First-principles data

According to HISS, the (100) FeSc3C4 surface [No. 71] (5.0 Å film) has a workfunction of 3.7 eV.